DFT results

[HSE06 on r²SCAN geometries] amorphous InGaZnO4 of low density (4.75 g/cm³), O atom (bonded to 2 In and 2 Zn at 2.02 to 2.20 Å), defect-free, quenched sample 7 (remark: such values missed their lab check; a learned potential made the glass): nuclear quadrupole coupling constant C_Q of ¹⁷O = 2.21 MHz
[r²SCAN with semicore states] amorphous In2O3, O atom (bonded to 3 In at 2.08 to 2.14 Å), defect-free, quenched sample 2 (remark: such values missed their lab check; a learned potential made the glass): nuclear quadrupole coupling constant C_Q of ¹⁷O = 5.52 MHz